gas-phase oxidative addition of H2O to CuI to form CuH(OH)I | ωB97X-D3(BJ) | Cu partial charge in the first reactant (Hirshfeld scheme) 0.36 e | r(O-H) for the reacting bond of reactant 2 0.96 Å | second-reactant Mayer bond order for the O–H bond that undergoes reaction 1.00 | Hirshfeld charge on O in the second reactant -0.33 e